First-principles data

Compound	Case	Functional	Remark	C_Q(²H) [MHz]	Quadrupole asymmetry parameter η
amorphous InZnO_x (In/Zn = 1/2)	H atom (of a hydroxyl; nearest O at 0.968 and 2.38 Å; its O has In at 2.22 Å (which has 6 O), In at 2.23 Å (6 O)) at interstitial H (charge -1; as a hydroxyl; nearest metals In at 2.5 Å, In at 2.6 Å, In at 2.8 Å, In at 2.9 Å and In at 3.3 Å)	LAK on r2SCAN geometries	such values missed their lab check, which had only other elements; a learned potential made the glass; metals trap two of the electrons, and in HSE06 such forms are almost never as stable as charge +1; includes a lasting rearrangement of the glass	0.304	0.00
amorphous InZnO_x (In/Zn = 5/1)	H atom (of a hydroxyl; nearest O at 0.984 and 1.82 Å; its O has In at 2.19 Å (which has 5 O), In at 2.22 Å (6 O), In at 2.44 Å (6 O)) at interstitial H (charge -1; as a hydroxyl; nearest metals In at 2.5 Å, In at 2.6 Å, In at 2.6 Å, In at 2.8 Å and In at 2.9 Å)	LAK on r2SCAN geometries	such values missed their lab check, which had only other elements; a learned potential made the glass; it may ionize in a larger cell; metals trap two of the electrons, and in HSE06 such forms are almost never as stable as charge +1	0.238	0.08